First-principles data

We ran r2SCAN on HSE06 geometries on a nitrogen antisite on the oxygen site next to a substitutional carbon impurity at the nitrogen site in orthorhombic Si2N2O [Cmc2_1] (charge -1, spin 1/2, about C1 symmetry, nucleus: N with 3 Si at 1.72 to 1.73 Å, 2.87 Å from the atom with the most spin) and found that its ¹⁴N quadrupole coupling constant e²qQ/h is -2.13 MHz and its atomic spin population (Voronoi partitioning) is 0.022 electrons.

When Be on Al's site in wurtzite AlN [P63mc] (charge 0, spin 1/2, about C3v symmetry, nucleus: N with 3 Al at 1.88 to 1.89 Å, with the most spin) is calculated with r2SCAN on HSE06 geometries, the ¹⁴N quadrupole coupling constant e²qQ/h is 5.38 MHz and the atomic spin population (Voronoi partitioning) is 0.727 electrons.

When a hydrogen interstitial next to a substitutional nitrogen impurity at the oxygen site in polar orthorhombic HfO2 [Pca2_1] (charge +1, spin 1/2, on the O site with 3 Hf at a mean 2.10 Å, about C1 symmetry, nucleus: N with 1 H at 1.02 Å and 3 Hf at 2.13 to 2.49 Å, part of the defect and with the most spin) is calculated with DD-PBE0 on HSE06 geometries (remark: this charge is never the stable one; the electron may be partly the host's own; the sign means little, as η is near 1), the ¹⁴N quadrupole coupling constant e²qQ/h is -4.39 MHz.

We ran r2SCAN on HSE06 geometries on a substitutional calcium impurity at the gallium site next to a substitutional beryllium impurity at the gallium site in alpha-GaN (charge -1, spin 1/2, about C1 symmetry, nucleus: N with 1 Be at 1.80 Å, 2 Ga at 1.96 to 1.98 Å and 1 Ca at 2.25 Å, with the most spin) and found that its ¹⁴N quadrupole coupling constant e²qQ/h is 3.73 MHz and its atomic spin population (Voronoi partitioning) is 0.736 electrons.

When a nitrogen antisite on the boron site next to a boron antisite on the nitrogen site in h-BN (at the measured lattice, charge +1, spin 1/2, about Cs symmetry, nucleus: N with 3 B at 1.41 to 1.46 Å, 2.92 Å from the atom with the most spin) is calculated with r2SCAN on HSE06 geometries, the ¹⁴N quadrupole coupling constant e²qQ/h is -1.06 MHz and the atomic spin population (Voronoi partitioning) is 0.063 electrons.

When a substitutional hafnium impurity at the silicon site next to a substitutional germanium impurity at the silicon site in β-Si3N4 (charge -1, spin 1/2, about C1 symmetry, nucleus: N with 3 Si at 1.72 to 1.76 Å, 3.18 Å from the atom with the most spin) is calculated with r2SCAN on HSE06 geometries (remark: this charge is never the stable one), the ¹⁴N quadrupole coupling constant e²qQ/h is -2.01 MHz and the atomic spin population (Voronoi partitioning) is 0.066 electrons.

We ran r2SCAN on HSE06 geometries on a substitutional sulfur impurity next to a substitutional nitrogen impurity in cubic C [Fd-3m] (charge 0, spin 1/2, about Cs symmetry, nucleus: N with 3 C at 1.44 to 1.45 Å, part of the defect, 2.13 Å from the atom with the most spin) (remark: this charge is never the stable one) and found that its ¹⁴N quadrupole coupling constant e²qQ/h is -8.46 MHz and its atomic spin population (Voronoi partitioning) is 0.015 electrons.

When a substitutional nitrogen impurity at the oxygen site next to a substitutional lanthanum impurity at the zirconium site in HfZrO4 [Pc] (polar orthorhombic phase, Hf and Zr in alternate (001) planes, charge +1, spin 1/2, on the O site with 2 Hf and 2 Zr at a mean 2.19 Å, about C1 symmetry, nucleus: N with 1 O at 1.35 Å, 1 Hf at 2.14 Å, 1 Zr at 2.17 Å and 1 La at 2.67 Å, part of the defect and with the most spin) is calculated with r2SCAN on HSE06 geometries, the ¹⁴N quadrupole coupling constant e²qQ/h is -6.09 MHz and the atomic spin population (Voronoi partitioning) is 0.653 electrons.